tetragonal lanthanum cuprate (La₂CuO₄) (No. 129), kelvin: 600
functional: PBEsol+DMFT at 600 K, paramagnetic
local magnetic moment at long times in dynamical mean-field theory: 0.8 μ_B
largest DMFT instantaneous on-site magnetic moment (z component): 0.92 μ_B